Computed values

Within r2SCAN, the yttrium iron germanide YFeGe3 [I4mm, No. 107] is found to have a mean spins with what they induce (Fe) of 0.62 μB.